Computed values

formula  symmetry  functional  remark  formation energy [eV per atom]
SrGeSeO6  P312  SevenNet-l3i5 (machine-learned potential)  -  -1.6
Ga3AlN2SbP  Cm  optB88-vdW  -  -0.2
MgZn3O4  P-43m  DFT (PBEsol)  -  -1.8
K2HfF4BrCl  Cm  HSE06 hybrid DFT  doubtful: it includes the strain energy of another functional's geometry  -3.0